{"compound": "Co3PtSi4", "space_group": "Pm", "method": "DFT (PBE)", "avg. NN distance at the Co site (10 neighbors) [Å]": 2.524}
{"compound": "PtCo3SiGe3", "space_group": "Pm", "method": "DFT (PBEsol)", "avg. NN distance at the Co site (10 neighbors) [Å]": 2.558}
{"compound": "Pt2Co2GeSi3", "space_group": "Pm", "method": "DFT (PBE)", "avg. NN distance at the Co site (10 neighbors) [Å]": 2.540}
{"compound": "PdCoGeSi", "space_group": "Pm", "method": "DFT-LDA", "avg. NN distance at the Co site (10 neighbors) [Å]": 2.510}